Computed values

Within DFT (r2SCAN), a slab cut parallel to the (100) plane of CaSn4Se6 (about 9 Å thick (on the ordered crystal's own axes), with S for the outermost Se) is found to have a theoretical band gap of 0.0 eV.